DFT results

crystal & symmetry & case & method & remark & (PF/τ)_max (300 K, abs(S) ≥ 100 μV/K) [×10¹⁰ W/(m K² s)] \\
\hline
Sc$_2$SnTe$_4$ & C2/m & conduction-band electrons & r2SCAN with spin–orbit coupling & The undoped crystal's own electrons and holes change the coefficient by 10 μV/K or more up to 10¹⁹ per cm³ at 300 K, up to 10²⁰ at 600 K and up to 10²⁰ at 900 K, and the second set's often at heavier doping and lower temperature too. Those values hang on the gap, and on giving electrons and holes the same relaxation time. r2SCAN usually makes a gap too narrow. HSE06 gives these bands a gap of 0.27 eV & 13 \\